crystal; symmetry; system; theory; remark; result
o-hafnium(IV) oxide; Pca21, No. 29; F_O–Y_Hf pair, charge +1, spin 1/2, on the O site with 3 Hf at a mean 2.10 Å, about C1 symmetry, nucleus: Hf with 7 O at 2.03 to 2.28 Å, 4.54 Å from the atom with the most spin; HSE06; the electron may be partly the host's own; "spin density integrated over the atom's Voronoi cell 0.001 electrons; p-projected spin magnetization within the atom's PAW sphere 0.001 electrons; integrated d spin density inside the atomic PAW sphere -0.001 electrons"
corundum (aluminum(III) oxide); -; Ca_Al–Cu_i pair, charge +2, spin 1, about C1 symmetry, nucleus: Cu with 6 O at 1.87 to 1.92 Å and 1 Al at 2.27 Å, part of the defect and with the most spin; r²SCAN on HSE06 geometries; -; spin density integrated over the atom's Voronoi cell 0.947 electrons
4H-SiC; P63mc; interstitial Ru, 4H polytype, charge +1, spin 1/2, about Cs symmetry, nucleus: Ru with 6 Si at 2.14 to 2.63 Å and 6 C at 2.19 to 2.35 Å, part of the defect and with the most spin; HSE06; -; "spin density integrated over the atom's Voronoi cell 0.549 electrons; spin-up minus spin-down s occupation in the atom's PAW sphere 0.002 electrons; p-projected spin magnetization within the atom's PAW sphere 0.001 electrons; integrated d spin density inside the atomic PAW sphere 0.543 electrons"
HfZrO4 (hafnium zirconate); Pc, No. 7; La_Hf–H_i pair, polar orthorhombic phase, Hf and Zr in alternate (001) planes, charge -1, spin 1/2, about C1 symmetry, nucleus: Hf with 7 O at 2.07 to 2.20 Å, 3.39 Å from the atom with the most spin; r²SCAN on HSE06 geometries; this charge is never the stable one; spin density integrated over the atom's Voronoi cell 0.044 electrons
diamond cubic elemental silicon; -; Se_Si–Zn_Si pair, charge +1, spin 1/2, about Cs symmetry, nucleus: Si with 1 Zn at 2.33 Å and 3 Si at 2.33 to 2.34 Å, 4.0 Å from the atom with the most spin; HSE06; probably depends on the cell's size; "spin density integrated over the atom's Voronoi cell 0.005 electrons; spin-up minus spin-down s occupation in the atom's PAW sphere -0.001 electrons; p-projected spin magnetization within the atom's PAW sphere 0.001 electrons; integrated d spin density inside the atomic PAW sphere 0.002 electrons"
zinc-blende SiGe; F-43m; Zn on Si's site, an ordered alloy, charge 0, spin 1, about C3v symmetry, nucleus: Zn with 4 Ge at 2.37 to 2.46 Å, part of the defect, 2.46 Å from the atom with the most spin; PBEsol on HSE06 geometries; probably depends on the cell's size; spin density integrated over the atom's Voronoi cell 0.108 electrons
hexagonal lanthanum sesquioxide; -; Zn_La, charge -2, spin 1/2, about Cs symmetry, nucleus: La with 7 O at 2.34 to 2.76 Å, 6.16 Å from the atom with the most spin; DD-PBE0 on HSE06 geometries; this charge is never the stable one; spin density integrated over the atom's Voronoi cell 0.003 electrons
monoclinic ZrO2; P21/c; C on O's site next to Ge on Zr's site, charge -1, spin 1/2, on the O site with 4 Zr at a mean 2.21 Å, about C1 symmetry, nucleus: C with 1 Ge at 1.91 Å and 3 Zr at 2.32 to 2.50 Å, part of the defect and with the most spin; r²SCAN on HSE06 geometries; this charge is never the stable one; spin density integrated over the atom's Voronoi cell 0.725 electrons
wurtzite gallium mononitride; P63mc, No. 186; Fe_Ga–Li_Ga pair, charge -2, spin 5/2, about Cs symmetry, nucleus: Fe with 4 N at 1.88 to 2.02 Å, part of the defect and with the most spin; PBEsol on HSE06 geometries; -; spin density integrated over the atom's Voronoi cell 3.796 electrons
3C-gallium monophosphide; -; Pt_Ga, charge -2, spin 1/2, about Cs symmetry, nucleus: P with 1 Pt at 2.32 Å and 3 Ga at 2.33 to 2.34 Å, 2.32 Å from the atom with the most spin; r²SCAN on HSE06 geometries; -; spin density integrated over the atom's Voronoi cell 0.199 electrons
rutile tin(IV) oxide; P42/mnm, No. 136; N_O–N_O pair, charge -1, spin 1/2, about Cs symmetry, nucleus: Sn with 5 O at 2.04 to 2.09 Å and 1 N at 2.10 Å, 2.1 Å from the atom with the most spin; DD-PBE0 on HSE06 geometries; -; spin density integrated over the atom's Voronoi cell -0.004 electrons
cubic yttrium sesquioxide; Ia-3, No. 206; Hf_Y–Hf_Y pair, charge -1, spin 1/2, on the Y site with 6 O at a mean 2.28 Å and the Y site with 6 O at a mean 2.28 Å, about C1 symmetry, nucleus: Y with 6 O at 2.28 to 2.36 Å, 3.84 Å from the atom with the most spin; HSE06; -; "spin density integrated over the atom's Voronoi cell 0.132 electrons; spin-up minus spin-down s occupation in the atom's PAW sphere 0.007 electrons; p-projected spin magnetization within the atom's PAW sphere 0.014 electrons; integrated d spin density inside the atomic PAW sphere 0.069 electrons; f-orbital spin population in the atom's PAW sphere 0.003 electrons"